First-principles data

## V_O defect in amorphous In-Ga-Zn oxide, In/Ga/Zn = 3/2/1, avg. over sites
HSE06 (relaxed in HSE06) results
remark: a learned potential made the glass; not checked against measurements
minimum one-hop energy barrier for vacancy migration, charge +2: 0.63 eV